Zr replacing Hf (ZrHf) in hafnium(III) nitride in Fm-3m (Δμ_i ≤ 0 and vacancy E_f ≥ 0 as the only bounds on the rich limits, no limits from other compounds) was studied in RPBE on r²SCAN geometries (remark: not checked against measurements), where its dissolution energy of Zr from bulk Zr (Hf-rich) equals -0.59 eV and its dissolution energy of Zr from bulk Zr (N-rich) equals -1.36 eV. Within optB86b-vdW on r²SCAN geometries, vanadium replacing Au in gold dialuminide in Fm-3m (remark: not checked against measurements) is found to have a V impurity formation energy, referenced to bulk V and bulk Au of 3.36 eV. Within RPBE on rescaled r²SCAN geometries, a B interstitial (B_i) in trimolybdenum silicide in Pm-3n (most stable site, B taken from α-rhombohedral B) (remark: not checked against measurements) is found to have an energy of solution ΔE_sol (ZPE not included) of 3.15 eV. Within r2SCAN meta-GGA, S bound to the Ta vacancy in tantalum disilicide in P6_222 (S with 5 Si and 1 Ta neighbors, including Ta vacancy formation, chemical potentials from gaseous S2 for S and the pure element for Ta) (remark: not checked against measurements) is found to have an energy of solution ΔE_sol (ZPE not included) of 4.17 eV and a solution energy E_sol including zero-point energy of 4.20 eV. Interstitial Fe in TiSi2 in Cmcm was studied in r2SCAN meta-GGA (remark: not checked against measurements), where its solution energy of Fe relative to bulk Fe equals 0.40 eV. Interstitial C in TiAlN2 in I41/amd (most stable site, C taken from diamond) was studied in PBEsol on rescaled r²SCAN geometries (remark: not checked against measurements), where its energy of solution ΔE_sol (ZPE not included) equals 4.87 eV. Within r2SCAN meta-GGA, an excess Nb atom in non-crystalline TiB2 (inserted into the largest voids, then relaxed, average over sites) (remark: not checked against measurements; a learned potential made the glass; the glass settled further at some sites; an estimate, as the glass settled further at some sites) is found to have a solution energy referenced to bulk Nb of -1.09 eV. Within optB86b-vdW on r²SCAN geometries, Bi replacing vanadium (Bi_V) in divanadium nitride in P-31m (remark: not checked against measurements) is found to have a Bi impurity formation energy, referenced to bulk Bi and bulk V of 6.47 eV.